{"compound": "XA-type Fe₂CoSi", "system": "neutral vacant Co site, 32-atom cell", "method": "r2SCAN", "mean radial displacement of the defect's first coordination shell (positive outward) [Å]": -0.072, "maximum host-atom displacement Δr_max [Å]": 0.074}
{"compound": "Ta3Mo", "space_group": "Fm-3m", "system": "neutral Ta vacancy (next to 4 Mo and 4 Ta), 32-atom cell", "method": "r2SCAN", "mean radial displacement of the defect's first coordination shell (positive outward) [Å]": -0.135, "maximum host-atom displacement Δr_max [Å]": 0.223}
{"compound": "Ti3Fe2Al", "space_group": "P4/mmm", "system": "neutral Fe-on-Ti antisite (13-fold site), 24-atom cell", "method": "r2SCAN", "mean radial displacement of the defect's first coordination shell (positive outward) [Å]": -0.051, "maximum host-atom displacement Δr_max [Å]": 0.115}
{"compound": "trigonal ordered InSe₀.₈₇₅S₀.₁₂₅", "space_group": "P3m1, trigonal", "system": "neutral S on the Se site (site 5 of 7), 48-atom cell", "method": "r²SCAN+D3(BJ)", "mean radial displacement of the defect's first coordination shell (positive outward) [Å]": -0.048, "maximum host-atom displacement Δr_max [Å]": 0.049}
{"compound": "tetragonal CsNiC₂N₂Br", "space_group": "I4/mmm, tetragonal", "system": "neutral vacant N site, 28-atom cell", "method": "r2SCAN", "remark": "doubtful: the result may have an error that comes from the set-up or the analysis", "mean radial displacement of the defect's first coordination shell (positive outward) [Å]": -0.145, "maximum host-atom displacement Δr_max [Å]": 0.280}
{"compound": "Ca9Sn3O2", "space_group": "P-3m1", "system": "neutral Sn vacancy (site 2 of 2), 28-atom cell", "method": "r2SCAN", "mean radial displacement of the defect's first coordination shell (positive outward) [Å]": 0.040, "maximum host-atom displacement Δr_max [Å]": 0.712}
{"compound": "monoclinic ordered Na₀.₅Li₀.₅HS", "space_group": "C2, monoclinic", "system": "neutral Na on the Li site, 24-atom cell", "method": "HSE06", "mean radial displacement of the defect's first coordination shell (positive outward) [Å]": 0.149, "maximum host-atom displacement Δr_max [Å]": 0.206}
{"compound": "CaYAgCu", "space_group": "F-43m", "system": "neutral Ag-on-Ca antisite, 32-atom cell", "method": "r2SCAN", "mean radial displacement of the defect's first coordination shell (positive outward) [Å]": -0.064, "maximum host-atom displacement Δr_max [Å]": 0.087}
{"compound": "tetragonal Ba₂Ag₃Al₄Sn", "space_group": "P4̄m2, tetragonal", "system": "neutral vacant Al site (site 1 of 3), 30-atom cell", "method": "r2SCAN", "mean radial displacement of the defect's first coordination shell (positive outward) [Å]": 0.054, "maximum host-atom displacement Δr_max [Å]": 0.221}
{"compound": "monoclinic MgScNb₂N₄", "space_group": "P2/m, monoclinic", "system": "neutral Sc on the Mg site, 32-atom cell", "method": "r2SCAN", "mean radial displacement of the defect's first coordination shell (positive outward) [Å]": 0.002, "maximum host-atom displacement Δr_max [Å]": 0.133}
{"compound": "Ni4ZnO8", "space_group": "R-3m", "system": "neutral O vacancy (3-fold site), 26-atom cell", "method": "r2SCAN", "remark": "not the ground state", "mean radial displacement of the defect's first coordination shell (positive outward) [Å]": 0.052, "maximum host-atom displacement Δr_max [Å]": 0.232}
{"compound": "trigonal ZrNbCN", "space_group": "P3m1, trigonal", "system": "neutral vacant Nb site, 36-atom cell", "method": "r2SCAN", "mean radial displacement of the defect's first coordination shell (positive outward) [Å]": 0.111, "maximum host-atom displacement Δr_max [Å]": 0.150}